First-principles data

amorphous HfO2 with 6.7 OH per nm², reaction C5H9O2* + H* → tBuCOOH at a full inhibitor layer of pivalic acid (bound by tBuCOOH + OH* → C5H9O2* + H2O; 3.3 per nm²), 1.19 nm² cell by transition-state theory on r2SCAN+rVV10 (remark: this method missed its lab check on layers' densities and losses; from a constrained structure, not a true saddle; one patch of a glass that a learned potential made; with estimated vibrations) → common logarithm of the net per-site reaction rate in s⁻¹ at 150 °C, competition from other reactions ignored -10.3, common logarithm of the net per-site reaction rate in s⁻¹ at 250 °C, competition from other reactions ignored -4.7, common logarithm of the net per-site reaction rate in s⁻¹ at 350 °C, competition from other reactions ignored -1.0, common logarithm of the net per-site reaction rate in s⁻¹ at 450 °C, competition from other reactions ignored 1.7
clean W(110) surface, reaction Mo(NtBu)2(NMe2)2 → Mo(NtBu)2(NMe2)* + NMe2* (Mo(NtBu)2(NMe2)2 = bis(tert-butylimido)bis(dimethylamido)molybdenum) at a full inhibitor layer of butanethiol (bound by BuSH → C4H9* + S* + ½ H2; 2.7 per nm²), 1.48 nm² cell, gas at 10 Pa by transition-state theory on optB88-vdW//r2SCAN+rVV10 (remark: not checked against measurements; an unconfirmed saddle; the inhibitors move aside, over an unknown barrier; the product can fall back, so it assumes a further step that takes 1 s; with estimated vibrations) → common logarithm of the net per-site reaction rate in s⁻¹ at 150 °C, competition from other reactions ignored -14.9, common logarithm of the net per-site reaction rate in s⁻¹ at 250 °C, competition from other reactions ignored -15.9, common logarithm of the net per-site reaction rate in s⁻¹ at 350 °C, competition from other reactions ignored -16.4
amorphous SiO2 with 4.1 OH per nm², reaction [C6H6N]* + MoO2Cl2 → Cl* + [C6H6N]MoO2Cl at a full inhibitor layer of aniline (bound by aniline + OH* → C6H6N* + H2O; 3.4 per nm²), less one molecule per cell,, 1.45 nm² cell, gas at 10 Pa by transition-state theory on HSE06-D3(BJ)//r2SCAN+rVV10 (remark: not checked against measurements; one patch of a glass that a learned potential made; the slab has a lower form; with estimated vibrations) → common logarithm of the net per-site reaction rate in s⁻¹ at 250 °C, competition from other reactions ignored -9.3, common logarithm of the net per-site reaction rate in s⁻¹ at 400 °C, competition from other reactions ignored -7.3, common logarithm of the net per-site reaction rate in s⁻¹ at 550 °C, competition from other reactions ignored -6.0
clean TiN(100), reaction [C2H3O2]* + Mo(NtBu)2(NMe2)2 → NMe2* + [C2H3O2]Mo(NtBu)2(NMe2)* (Mo(NtBu)2(NMe2)2 = bis(tert-butylimido)bis(dimethylamido)molybdenum) at a full inhibitor layer of acetic acid (bound by AcOH → C2H3O2* + ½ H2; 5.6 per nm²), less one molecule per cell,, 1.78 nm² cell, gas at 10 Pa by transition-state theory on r2SCAN+rVV10 (remark: not checked against measurements; other bonds change too; the product can fall back, so it assumes a further step that takes 1 s; with estimated vibrations) → common logarithm of the net per-site reaction rate in s⁻¹ at 150 °C, competition from other reactions ignored -19.6, common logarithm of the net per-site reaction rate in s⁻¹ at 250 °C, competition from other reactions ignored -18.1, common logarithm of the net per-site reaction rate in s⁻¹ at 350 °C, competition from other reactions ignored -18.2
amorphous Ta2O5 with 4.7 OH per nm², reaction Hf(NMe2)4 → HfC8H24N4(H2)* (in which the surface's O-H bond parts, with what it took from the surface in brackets; Hf(NMe2)4 = tetrakis(dimethylamido)hafnium), 1.27 nm² cell, gas at 10 Pa by transition-state theory on rev-vdW-DF2//r2SCAN+rVV10 (remark: this method missed its lab check on sticking probabilities; no saddle was found; one patch of a glass that a learned potential made; the product can fall back, so it assumes a further step that takes 1 s; the slab has a lower form) → common logarithm of the net per-site reaction rate in s⁻¹ at 150 °C, competition from other reactions ignored 4.1, common logarithm of the net per-site reaction rate in s⁻¹ at 250 °C, competition from other reactions ignored 3.9, common logarithm of the net per-site reaction rate in s⁻¹ at 350 °C, competition from other reactions ignored 0.5, common logarithm of the net per-site reaction rate in s⁻¹ at 450 °C, competition from other reactions ignored -2.3
a-Si3N4 with 4.3 NH2/nm² and 4.3 NH/nm², reaction N-H* + Hf(NEtMe)4 → N-Hf(NEtMe)3* + HNEtMe (Hf(NEtMe)4 = tetrakis(ethylmethylamido)hafnium) at a full inhibitor layer of acetylacetone (enol) (bound by Hacac + NH2* → C5H7O2* + NH3; 3.4 per nm²), less one molecule per cell,, 1.16 nm² cell, gas at 10 Pa by transition-state theory on rev-vdW-DF2//r2SCAN+rVV10 (remark: not checked against measurements; crowded by its periodic images; from a constrained structure, not a true saddle; its edge-sharing tetrahedra may be unusually reactive; one patch of a glass that a learned potential made; the slab has a lower form; with estimated vibrations) → common logarithm of the net per-site reaction rate in s⁻¹ at 150 °C, competition from other reactions ignored -27.3, common logarithm of the net per-site reaction rate in s⁻¹ at 250 °C, competition from other reactions ignored -22.9, common logarithm of the net per-site reaction rate in s⁻¹ at 350 °C, competition from other reactions ignored -20.0
bare Ru(0001), reaction Hhfac → hfac* + H* (by O-H scission; Hhfac = hexafluoroacetylacetone (enol)), 1.01 nm² cell, gas at 10 Pa by transition-state theory on r2SCAN+rVV10 (remark: this method missed its lab check on sticking probabilities; with estimated vibrations) → common logarithm of the net per-site reaction rate in s⁻¹ at 150 °C, competition from other reactions ignored 4.2, common logarithm of the net per-site reaction rate in s⁻¹ at 250 °C, competition from other reactions ignored 4.2, common logarithm of the net per-site reaction rate in s⁻¹ at 350 °C, competition from other reactions ignored 4.2, common logarithm of the net per-site reaction rate in s⁻¹ at 450 °C, competition from other reactions ignored 4.1
clean Cu(111) surface, reaction [C8H17S]* + HfCp(NMe2)3 → NMe2* + [C8H17S]Hf(C5H5)(NMe2)2 (HfCp(NMe2)3 = (cyclopentadienyl)tris(dimethylamido)hafnium) at a full inhibitor layer of 1-octanethiol (bound by OctSH → C8H17S* + ½ H2; 6.1 per nm²), less one molecule per cell,, 1.48 nm² cell, gas at 10 Pa by transition-state theory on rev-vdW-DF2//r2SCAN+rVV10 (remark: not checked against measurements; a lower path may exist; from a constrained structure, not a true saddle; the final products' energy is unknown; with estimated vibrations) → common logarithm of the net per-site reaction rate in s⁻¹ at 150 °C, competition from other reactions ignored -77.1, common logarithm of the net per-site reaction rate in s⁻¹ at 250 °C, competition from other reactions ignored -62.9, common logarithm of the net per-site reaction rate in s⁻¹ at 350 °C, competition from other reactions ignored -53.2
bare Mo(110), reaction [C4H9S]* + HfCl4 → Cl* + [C4H9S]HfCl3* at a full inhibitor layer of butanethiol (bound by BuSH → C4H9S* + ½ H2; 5.9 per nm²), less one molecule per cell,, 1.54 nm² cell, gas at 10 Pa by transition-state theory on rev-vdW-DF2//r2SCAN+rVV10 (remark: not checked against measurements; from a constrained structure, not a true saddle; the separated products may be too high; the top may be a constrained point on the way into the layer; with estimated vibrations) → common logarithm of the net per-site reaction rate in s⁻¹ at 150 °C, competition from other reactions ignored -18.8, common logarithm of the net per-site reaction rate in s⁻¹ at 250 °C, competition from other reactions ignored -15.2, common logarithm of the net per-site reaction rate in s⁻¹ at 350 °C, competition from other reactions ignored -12.7
amorphous Al2O3 surface bearing 7.2 OH groups per nm², reaction O-[C10H23Si]* + MoCl5 → O-MoCl4* + [C10H23Si]Cl at a full inhibitor layer of (dimethylamino)dimethyl(octyl)silane (bound by SiMe2(nOct)(NMe2) + H* → SiC10H23* + C2H7N; 2.7 per nm²), less one molecule per cell,, 1.11 nm² cell, gas at 10 Pa by transition-state theory on HSE06-D3(BJ)//r2SCAN+rVV10 (remark: not checked against measurements; an unconfirmed saddle; energies may be too low, as the slab itself rearranged; one patch of a glass that a learned potential made; the separated products may be too high; the slab has a lower form; with estimated vibrations) → common logarithm of the net per-site reaction rate in s⁻¹ at 250 °C, competition from other reactions ignored -2.8, common logarithm of the net per-site reaction rate in s⁻¹ at 400 °C, competition from other reactions ignored -2.5, common logarithm of the net per-site reaction rate in s⁻¹ at 550 °C, competition from other reactions ignored -2.3